DFT results

crystal & case & theory & remark & SD over atoms of the O 1s chemical shift (initial state) [eV] & most negative initial-state O 1s XPS chemical shift from the mean binding energy [eV] & highest O 1s binding energy shift from the atoms' average in the initial-state approximation [eV] \\
\hline
low-density amorphous InGaZnO4 (5.24 g/cm³) & 96 O atoms, pristine structure from quench run 6 & r²SCAN & not checked against measurements; a learned potential made the glass & 0.39 & -0.94 & 1.04 \\
amorphous mixed oxide of indium, gallium and zinc in the atomic proportions 2:2:1 & 98 O atoms, pristine structure from quench run 8 & r²SCAN & not checked against measurements; a learned potential made the glass & 0.38 & -0.98 & 0.91 \\